Calculated properties

Compound & Space group & Functional & ΔE to next VB (same spin) [eV] \\
\hline
Mn2GaCrO6 & P1 & r2SCAN+U & 0.08 \\
KGdS2 & R-3m & r2SCAN+rVV10 & 0.00 \\
Fr3CoO3 & P2_1/m & r2SCAN+U+rVV10 & 0.02 \\
GeV4Te4S4 & F-43m & DFT (r2SCAN) & 0.01 \\
Ba5InSe6 & C2/m & r2SCAN+rVV10 & 1.06 \\
RbFeOsO6 & P312 & r2SCAN+U & 0.00 \\
LiGd2OsO6 & P2_1/c & DFT (r2SCAN) & 0.00 \\
rubidium cobalt trichloride & P6_3/mmc & r2SCAN+U+rVV10 & 0.00 \\